According to GGA-PBEsol, tetragonal ordered AlP0.6As0.4 [I-4m2] (remark: without LO-TO splitting) has a highest phonon wavenumber at q = 0 (without LO–TO splitting) of 451 cm⁻¹.

According to GGA-PBEsol, monoclinic Sr2HfTiO6 [C2/m] has a volume per atom of 12.6 Å3/atom.

At the HSE06 hybrid DFT level, Cs2S3 [Cmc21] (+2% biaxial strain in the (010) plane, other dimensions held) shows a computed smallest valence-to-conduction band gap at the same k-point of 2.457 eV.

According to vdW-DF-cx, O3-type NaCrS2 has a net magnetic moment μ of 0.75 μB per atom.

According to PBE+D3, tetragonal ordered InP0.5As0.5 [P-4m2] ((001) plane strained biaxially by +2.25%) (remark: without LO-TO splitting) has a highest phonon wavenumber at q = 0 (without LO–TO splitting) of 283 cm⁻¹.

At the revPBE level, cubic Re3MoO12 [Im-3m] (remark: doubtful) shows a DOS within ~0.4 eV of EF of 0.190 states/eV per atom.

At the GGA-PBEsol level, monoclinic Ta3Hf2MnSb2 [Pm] shows a net magnetic moment μ of 0.11 μB per atom.

According to AM05, GeSi9 [I-4] (remark: doubtful: it includes the strain energy of another functional's geometry) has a formation energy of 0.01 eV atom⁻¹.